Calculated properties

Formula  Symmetry  System  Functional  Remark  Result
Fr₂TaSCl₅  I4mm, no. 107  V(Fr)⁰, 36-atom cell  r2SCAN  -  net spin moment of the cell 1 μB; largest spin moment on one atom 0.146 μB
In₃AlN₂As₂  Pm, no. 6  As(Al)⁰ (4-fold site), 32-atom cell, from the pure elements  MACE-MPA-0 (machine-learned potential)  -  formation energy 2.60 eV
CuAl5  P-3m1  -  r2SCAN  -  lattice constant a 2.806 Å; lattice constant c 13.25 Å
Hf₂Mo₂C₃  P1̄, no. 2  V(C)⁰ (next to 3 Hf and 3 Mo), 35-atom cell  r2SCAN  -  density of states within about 0.4 eV of the Fermi level 0.404 states/eV per atom
Hf₄CuP  P4/mcc, no. 124  -  optB86b-vdW  doubtful: it includes the strain energy of another functional's geometry  formation energy -0.55 eV/atom
ErPdAsP(100) surface  P4/nmm, no. 129  5.8 Å film  PBEsol  -  mean distance to the nearest neighbour 2.570 Å; distance between the film's outermost nuclei 4.122 Å; shortest distance between two atoms 2.279 Å
ordered GaP₀.₅As₀.₅  Pmc2₁, no. 26  -  HSE06  -  volume 21.5 Å³/atom
ZrNb₂N₃  R32, no. 155  Cᵢ⁰, 48-atom cell, from the pure elements  r²SCAN+SOC  doubtful: it includes the strain energy of another functional's geometry  formation energy 4.59 eV
Hf₂SnS₅Se  Cm, no. 8  -  rev-vdW-DF2  -  volume 23.1 Å³/atom
GeSi₅  C2, no. 5  -  LDA  -  calculated widest gap near the Fermi level 0.379 eV; calculated gap between filled and empty levels 0.379 eV
CoPt4  -  (10-11) film, about 7 Å thick ({733} on the underlying cubic axes), with Ir for the outermost Pt  LDA  -  net magnetic moment 0.49 μB/atom
MgZnSn₃O₈  Cm, no. 8  Zn(Sn)⁰ (site 2 of 2), 26-atom cell, from the pure elements  r²SCAN+D3(BJ)  -  formation energy 4.65 eV
Y₅SiSe₅(100) surface  C2/m, no. 12  12.1 Å film  r²SCAN+SOC  -  work function 3.32 eV
Ti₂WSi₂(101) surface  P4/mbm, no. 127  10.6 Å film  r²SCAN+SOC  -  surface energy 2.63 J/m2
TaW₂Mo  P4mm, no. 99  Mo(W)⁰ (14-fold site), 32-atom cell  HSE06  -  density of states within about 0.4 eV of the Fermi level 0.360 states/eV per atom
ZrCuSiP  P4/nmm  neutral P-on-Si antisite, 32-atom cell  LDA  doubtful  density of states within about 0.4 eV of the Fermi level 0.220 states/eV per atom
TiNiAl₅  P4/mmm, no. 123  Ag(Ni), 1 in 4  HSE06  -  substitution energy 2.66 eV
Co2NiAgAl4  Cmmm  (100) surface, 15.1 Å film  BEEF-vdW  -  calculated band gap 0.00 eV
In₃Al₂AsSb₄(100) surface  C2, no. 5  5.0 Å film  HISS  -  calculated smallest direct gap 1.535 eV
MgZr3N  Cmcm  Mo substituting for Zr (15-fold site), 1 in 18  r2SCAN  -  density of states within about 0.4 eV of the Fermi level 0.599 states/eV per atom
scandium(III) telluride (Sc₂Te₃)  Immm, no. 71  (010) facet, 8.7 Å film  HISS  -  electron affinity 4.01 eV
Sc₄PS₄(110) surface  I4/m, no. 87  11.5 Å film  HSEsol  -  calculated band gap 0.00 eV
Re₂SSe₂Te  P1̄, no. 2  ultrathin sheet, 2 layers  rev-vdW-DF2  -  electron affinity 3.98 eV
RhAg₅Au₃  Imm2, no. 44  -  vdW-DF3-opt1  -  density of states within about 0.4 eV of the Fermi level 0.513 states/eV per atom